DFT results

crystal, symmetry, functional, remark, formation energy referenced to the Cmmm phases of Mg3ZnO4 and Mg3ZnS4 [meV/atom]
Mg3 O2 S2 Zn1, "Cmmm, no. 65", LDA (VWN), doubtful: it includes the strain energy of another functional's geometry, 340.7